Computed values

Formula	Functional	Remark	Result
R-3c AlF3(0001) on P63/mmc MnTe(10-12)	r2SCAN+rVV10 with HSE06 band edges	-	barrier height for holes going from AlF₃ to MnTe -7.73 eV; barrier height for electrons going from MnTe to AlF₃ 1.96 eV
hexagonal MoSe₂(0001) on top of orthorhombic TlI(010)	r2SCAN+rVV10 with HSE06 band edges	-	barrier height for holes going from MoSe₂ to TlI -0.04 eV
Cmc21 Si2N2O(110) on R-3c AlF3(01-12)	r2SCAN+rVV10 with HSE06 band edges	-	barrier height for holes going from Si₂N₂O to AlF₃ 7.98 eV; barrier height for electrons going from AlF₃ to Si₂N₂O 3.88 eV
β-TeO₃(01-12) on top of monoclinic Ta₂O₅(111)	r2SCAN+rVV10 with HSE06 band edges	-	barrier height for holes going from TeO₃ to Ta₂O₅ -1.40 eV; barrier height for electrons going from Ta₂O₅ to TeO₃ -2.94 eV
monoclinic Nb₂O₅(100) on top of monoclinic TiS₃(001)	r2SCAN+rVV10 with HSE06 band edges	-	barrier height for holes going from Nb₂O₅ to TiS₃ -2.19 eV; barrier height for electrons going from TiS₃ to Nb₂O₅ 0.83 eV
cubic CdTe(110) on top of tetragonal InGaSb₂(112) [zincblende (110)], lattice match 2	DFT-HSE06	not checked against measurements	barrier height for holes going from CdTe to InGaSb₂ -0.83 eV; barrier height for electrons going from InGaSb₂ to CdTe 0.35 eV
tetragonal ZnGeAs₂(100) on top of tetragonal Si₃Ge(110) [diamond structure (100)], lattice match 2	DFT-HSE06	not checked against measurements	barrier height for holes going from ZnGeAs₂ to Si₃Ge 0.30 eV; barrier height for electrons going from Si₃Ge to ZnGeAs₂ 0.50 eV
tetragonal CdZnTe₂(001) [zincblende (100)] on top of orthorhombic InBr(010)	r2SCAN+rVV10 with HSE06 band edges	-	barrier height for holes going from CdZnTe₂ to InBr -0.04 eV; barrier height for electrons going from InBr to CdZnTe₂ 0.18 eV